Calculated properties

We ran r2SCAN+rVV10 on rescaled PBEsol geometries on the solute Al on the (110) surface of W (space group Im-3m) (unreconstructed, with the step along [1-11], on the vicinal (5 4 -1) surface with terraces 11.6 Å wide, one Al per 8.2 Å of step, relative to Al in place of a top-layer W atom in the terrace's middle) (remark: not checked against measurements) and found that its E_site (solute replacing W at the step edge) is -0.23 eV, its site energy E_site of an impurity substituting for an outermost-layer W atom at the bottom of the step is 0.92 eV, its relative energy of the step-bound adatom configuration (additional W atom taken at the bulk energy per atom) is -0.11 eV and its site energy of the solute adsorbed on the terrace, with a bulk reservoir for the extra tungsten atom is 0.78 eV.